Calculated properties

## hexagonal Ta2MnAl3 (P6_3/mmc, hexagonal)
DFT (r2SCAN) results
cell volume per atom: 15 Å³ per atom

## α-manganese(II,III) oxide
Boltzmann equation in r2SCAN+U results
remark: without scattering by spins
κ_lat anisotropy ratio (max/min) at 300 K from BTE calculations using r2SCAN with a Hubbard U correction: 1.86
smallest principal value of the lattice thermal conductivity tensor at 300 K from the Boltzmann transport equation with r²SCAN+U: 8.44 W m-1 K-1
average lattice thermal conductivity at 300 K (r2SCAN+U): 13.27 W m-1 K-1
expt.: thermal conductivity 7.23 W/(m K) (ceramic, 310.9 K, bulk density 4.21 g/cm3, not fully dense)